Li2ZrWO6 (P4/m)
functional: MACE-MPA-0 (machine-learned potential)
lowest q = 0 optical phonon frequency ν_opt (minus sign if imaginary): -237.3 cm^-1

AsB2N (P-6m2)
functional: GFN1-xTB (tight binding)
remark: doubtful: it relaxed to a cell whose proportions differ from the given one's by over 8%
elastic stiffness c11: -1185 GPa
elastic stiffness c12: 1920 GPa
elastic stiffness c13: 13.20 GPa
elastic stiffness c33: 43.55 GPa
elastic stiffness c44: 8.39 GPa

AlLaO6Sc2 (Pmn2_1)
functional: MACE-MPA-0 (machine-learned potential)
volume per atom: 12.4 Å³ per atom

ordered InSb0.25As0.75 (P-43m), biaxially strained by +3% in the (001) plane, cell otherwise fixed
functional: GFN1-xTB (tight binding)
lowest q = 0 optical phonon frequency ν_opt (minus sign if imaginary): 22.85 cm^-1